DFT results

[r2SCAN+D3(BJ)] Sn2S3Te (space group Ima2, orthorhombic), N_S center (site 1 of 2), 1 of 12 replaced (remark: doubtful: it includes the strain energy of another functional's geometry): ΔE_sub = 2.4 eV